Simulation summary

## Sr4Zn2SbAsBi2 (Cm)
DFT-r2SCAN results
remark: doubtful: the cell and its end members may not have kept one structure
mixing enthalpy with respect to Cmc21 Sr$_{2}$ZnAsBi and Cmc21 Sr$_{2}$ZnSbBi: 5.120 meV/atom